## monoclinic Hg₂ZnTe₃ (space group #9)
r²SCAN results
volume: 32.9 Å³/atom

## monoclinic Y₃U₂Ru₄ (space group #12), (100) surface, slab: large
RPBE results
adsorption energy of H by RPBE: -0.82 eV
adsorption energy of CO by RPBE: -2.01 eV
adsorption energy of H less that of CO by RPBE: 1.19 eV

## tetragonal Ag₂CdSiTe₄ (space group #121), (102) surface
r2SCAN+rVV10 results
semilocal ionisation energy: 5.13 eV
semilocal electron affinity: 4.35 eV

## triclinic Ti₆Nb₁₇WO₃₆ (space group #1)
r2SCAN+U results
shear modulus: 80 GPa
Young's modulus: 205 GPa

## orthorhombic LaBeN (space group #63)
optB86b-vdW results
magnetic moment: 0.00 μB/atom

## rhombohedral aluminum monosulfide (space group #160)
HSE06+D3 results
volume: 20.9 Å³/atom

## monoclinic YTiNbO₆ (space group #14)
r2SCAN+U results
shear modulus: 80 GPa
Young's modulus: 206 GPa

## Zr9O2N4 (space group P-3c1), (11-23) surface
GGA-PBEsol results
surface energy: 2.01 J/m2

## orthorhombic TaNiSi (space group #62), (001) surface, without spin polarization
r2SCAN+rVV10 results
surface energy: 3.13 J/m2

## orthorhombic Co₃FeO₈ (space group #71)
r²SCAN results
largest atomic moment: 1.66 μB
magnetisation: 0.56 T
size of the spin polarisation at Fermi level: 100 %
lead of parallel spins over the best other order: 9 meV per magnetic atom

## HfTa5C4 (space group C2/m), (11-2) surface
r²SCAN results
adsorption energy of F by r2SCAN: -2.637 eV

## orthorhombic magnesium selenate (space group #63), (011) surface
r²SCAN results
ionization potential: 8.28 eV